Computed values

With HSE06 hybrid DFT, we obtain for V_O-Na_Mg in rock-salt magnesia (in its lowest form at each charge) (remark: not checked against measurements) a variation in defect formation energy with Fermi level at the top of the valence band, charge state -1, isotropic volume change of -1.5% of 117 meV, a variation in defect formation energy with Fermi level at the top of the valence band, charge state -1, isotropic volume change of +1.5% of -121 meV, a ΔEf at -2% biaxial strain in the (001) plane, lowest-energy defect orientation, q = -1, EF = E_VBM of 121 meV, a ΔEf at +2% biaxial strain in the (001) plane, lowest-energy defect orientation, q = -1, EF = E_VBM of -312 meV, a change in defect formation energy at -1% strain under uniaxial stress along [110] for charge state -1, most favorable orientation, Fermi level at the VBM of 11 meV and a change in defect formation energy at +1% strain under uniaxial stress along [110] for charge state -1, most favorable orientation, Fermi level at the VBM of -112 meV.
Calculations on the reaction CH3C(C)CH* → CH3CC* + CH* on Mo(110) with RPBE//rev-vdW-DF2 (remark: not checked against measurements) yield a ΔE_rxn (species adsorbed separately) of -0.83 eV.
With r2SCAN with semicore states, we obtain for an O atom (bonded to 2 Ga and 1 Zn at 1.83 to 1.94 Å) in amorphous oxide with a metal composition of In:Ga:Zn = 1:3:2 (defect-free, quenched sample 7) (remark: such values missed their lab check; a learned potential made the glass) an oxygen-17 quadrupolar coupling C_Q of 5.69 MHz.
With HSE06 hybrid DFT, we obtain for V_Ge-V_Ge in diamond-cubic germanium (at the measured lattice, charge -1, spin 1/2, about Cs symmetry, nucleus: Ge with 4 Ge at 2.45 to 2.54 Å, 3.97 Å from the atom with the most spin, mean of 2 alike) (remark: this charge is never the stable one; may be spin-contaminated; the isotropic part lacks core polarization) an isotropic ⁷³Ge hyperfine constant of -9.02 MHz and a ⁷³Ge axial hyperfine parameter b (defined by A∥ = a + 2b) of -1.20 MHz.
Calculations on the reaction MoH2Cp2(g) + 2 SiH4(g) → MoSi2(s) + 5 C2H2(g) + 5 H2(g) with ωB97M(2) with measured sublimation enthalpies and rev-vdW-DF2's formation energy of the solid (remark: the same calculation in ωB97M-V missed its lab check) yield a 298 K reaction enthalpy of 7.83 eV.
Calculations on the reaction MoCl5 → MoCl4(NH)* + Cl* (in which its Mo-Cl bond parts, with what it took from the surface in brackets) on AlN(0001) with 75% of the surface Al atoms bearing NH2 and 25% bearing NH3 (1.00 nm² cell) with HSE06-D3(BJ)//r2SCAN+rVV10 (remark: r2SCAN+rVV10 missed its lab check on barriers; other bonds change too; the polar slab has an unscreened field) yield a ΔE‡ relative to the separated reactants of -0.03 eV.
With PBEsol + Boltzmann transport with a constant mean free path, we obtain for cubic PtBaAs (r2SCAN structure) (remark: the same calculation in r2SCAN missed its lab check; without dispersion, so weakly bound layers or chains may lie too far apart; the mean Hall coefficient's sign depends on the scattering that is assumed) a Hall carrier concentration nH at 295 K (from the magnitude of the mean RH) of 0.216 ×10²² cm⁻³ and a Hall mobility μH at 295 K per nanometer of mean free path of 4.32 cm²/Vs.
With LAK on r2SCAN geometries, we obtain for an O atom (bonded to 4 In; 2.91 Å from the defect) at an O vacancy holding one H (charge -1; as H on metal; the missing O was bonded to 3 In and 1 Zn; nearest metals Zn at 1.8 Å, In at 2.2 Å, In at 2.7 Å, In at 2.8 Å and In at 3.4 Å) in amorphous oxide with a metal composition of In:Ga:Zn = 2:1:1 (remark: such values missed their lab check; a learned potential made the glass; it may ionize in a larger cell; metals trap two of the electrons, and in HSE06 such forms are almost never as stable as charge +1) an oxygen-17 quadrupolar coupling C_Q of 2.28 MHz.
Calculations on the Hg_Si defect in alpha-quartz silicon dioxide (net spin 0 μB at charge 0 and 1 μB at charge -1, in a metastable form at charge 0) with HISS (remark: this method missed its lab check) yield a (0/−) acceptor level above the valence band of 2.95 eV and a (0/−) acceptor level below the conduction band of 6.02 eV.
With ωB97M-V/SMD//B3LYP-D4 with no outer waters, we obtain for the conversion of singlet distorted octahedral [MoOCl2(H2O)3] to singlet trigonal bipyramidal [MoOCl2(H2O)2] in aqueous solution (balanced by liquid water) (remark: not checked against measurements) a ΔG°(25 °C) of 7.1 kJ mol⁻¹.
Calculations on the Ga_Sn defect in rutile stannic oxide (charge -1) with DFT (PBEsol) yield a nearest-neighbor Ga–O distance (6 O atoms) of 2.02 Å and a stretching force constant between gallium and each of its 6 nearest oxygen atoms of 2.4 eV/Å².
With r2SCAN meta-GGA, we obtain for amorphous indium gallium zinc oxide (In:Ga:Zn = 1:4:1 in atomic ratio) with interstitial fluorine (charge -1, as a fluoride ion, with F bonded to Ga at 1.91 Å, In at 2.20 Å) (remark: a learned potential made the glass) a harmonic frequency of the defect's highest localized mode with the host clamped of 433 cm-1 and a q_Bader of that F of -0.80 e.